First-principles data

compound	symmetry	system	method	remark	result	lab value
galena (PbS)	Fm-3m	(001) facet, 12.0 Å thin film	WC	-	ionization energy 4.46 eV	PbS (Fm-3m): ionisation energy 5 eV (photoemission threshold)
Cu3Bi2	P-3m1	ultrathin sheet, 3-layer slab	WC	doubtful	DOS near E_F (about ±0.2 eV) 0.412 states/eV per atom	-
(001) AlTaO4 surface	P2/c	4.9 Å thin film	HSE06@PBE	-	calculated VBM–CBM gap 4.59 eV	-
(111) TiGa3 surface	Pm-3m	11.4 Å thin film	r2SCAN	-	average nearest-neighbor distance ⟨d_NN⟩ 2.703 angstrom; film thickness t from the outermost nuclear positions 9.602 angstrom; closest atom–atom distance 2.641 angstrom	-
Cd2Mg3ZnO6	Cm	-	PBE	-	formation energy -1.89 eV per atom	-
YB2C2	P4/mbm	-	TPSS	-	V/N 10.2 Å³/atom	-
wurtzite InSb	P63mc	(10-10) surface, 8.1 Å film	WC	doubtful: it includes the strain energy of another functional's geometry	γ_surf 0.34 J/m2	-
ZrSSe	-	neutral vacancy on the S sublattice (V_S) (site 2 of 3) in a sheet, supercell of 24 atoms	PW91	-	electron work function 4.97 eV	-
GeSi2N4	I-42d	neutral vacancy on the Si sublattice (V_Si), supercell of 28 atoms	PBE	-	total magnetic moment per cell 4 Bohr magnetons; highest spin moment of any atom 0.470 Bohr magnetons	-
(001) PdNiGe surface	P4/nmm	18.6 Å thin film	SevenNet-l3i5 (machine-learned potential)	-	γ_surf 1.17 J/m2	-
WTiS2Te2	P-6m2	Se on the Te site (Se_Te), 1 of 8 replaced	PBE+D3(BJ)	-	substitutional energy -0.87 eV	-
LuNi2B2C	I4/mmm	-	PBEsol	-	unit-cell edge length a 3.431 angstrom; c 10.47 angstrom	a = 3.463 Å (298 K)
TaSi2	P3212	-	PBE	-	DOS near E_F (about ±0.4 eV) 0.299 states/eV per atom	-
ordered W0.5Mo0.5Se2	P-6m2	neutral vacancy on the Se sublattice (V_Se) (next to 3 Mo), 24-atom supercell, elemental reference states	PBE+D3(BJ)	-	defect formation enthalpy ΔH_f 3.17 eV	-
OsPt4	R-3m	(10-11) surface, 9.5 Å film	PBEsol	-	DOS near E_F (about ±0.2 eV) 1.274 states/eV per atom	-
In2Al5GaO12	P1	-	PBE	-	mean interatomic distance between aluminum and its 4 nearest neighbouring atoms 1.827 angstrom	-
SnGeSiN4	-	(100) film, about 14 Å thick (on the ordered crystal's own axes), with Pb for the outermost Sn	r2SCAN	-	ionization energy 5.40 eV	-
(110) CoNiAl2 surface	P4/mmm	11.9 Å thin film	LDA	-	average nearest-neighbor distance ⟨d_NN⟩ 2.394 angstrom; film thickness t from the outermost nuclear positions 10.12 angstrom; closest atom–atom distance 2.335 angstrom	-
Au2O3	Fdd2	N on the O site (N_O) (2-fold site), 16.7% N doping	PBE	-	c 4.056 angstrom; ΔV_atom/V_atom 1.475 %	-
ScSbSe2Te	R3m	sheet, 3 layers	PBE+D3(BJ)	-	average nearest-neighbor distance ⟨d_NN⟩ 2.799 angstrom; thickness between the outermost atoms 25.97 angstrom; mean interlayer spacing ⟨d⟩ 9.596 angstrom	-
Ni3Ga2Sb2	C2/m	(110) surface, 7.3 Å film	PBE	-	DOS near E_F (about ±0.2 eV) 0.506 states/eV per atom	-
(010) ordered Hf0.5Zr0.5O2 surface	Cmmm	10.4 Å thin film	WC	-	ionization energy 6.81 eV	-
TaWSi4	Cmmm	-	PBEsol	-	V/N 13.9 Å³/atom	-
Ca2PbSnO6	C2/m	-	PBE	-	D_calc 6.038 g/cm^3; average nearest-neighbor distance ⟨d_NN⟩ 2.150 angstrom; unit-cell edge length a 9.996 angstrom; b-axis length 5.830 angstrom; c 5.754 angstrom; angle β between the conventional lattice vectors a and c 124.5 degrees	-
TaWGeSi3	Amm2	-	PBEsol	-	DOS near E_F (about ±0.2 eV) 0.245 states/eV per atom	-
CaSn3SeS3	P4/mmm	-	PBEsol	-	D_calc 4.914 g/cm^3; average nearest-neighbor distance ⟨d_NN⟩ 2.888 angstrom; unit-cell edge length a 5.782 angstrom; c 5.776 angstrom; mean interatomic distance between selenium and its 6 nearest neighbouring atoms 2.890 angstrom; mean interatomic distance between sulfur and its 6 nearest neighbouring atoms 2.890 angstrom	-
TlGaTe2	I4/mcm	-	r2SCAN	-	C44 13.52 GPa; VRH Poisson's ratio 0.266; longitudinal wave velocity of the polycrystalline aggregate 2.482 km/s; polycrystalline shear wave velocity 1.401 km/s; Debye temperature (elastic) 146.6 K	Debye temperature 155 K (TlSe type)
(101) CoNiSi4 surface	P4/mmm	12.3 Å thin film	LDA	-	DOS near E_F (about ±0.2 eV) 0.267 states/eV per atom	-
CdSnSb2	R3m	-	r2SCAN	-	DOS near E_F (about ±0.4 eV) 0.217 states/eV per atom	-
WSiGe	P3212	(0001) surface, 6.7 Å film	LDA	-	calculated VBM–CBM gap 0.00 eV	-
HfSSe	C2/m	ultrathin sheet, 2-layer slab	r2SCAN	-	ionization energy 6.01 eV	-
(11-20) hexagonal La2O2S surface	-	4.1 Å thin film	optB86b-vdW	doubtful: it includes the strain energy of another functional's geometry	γ_surf 1.02 J/m2	-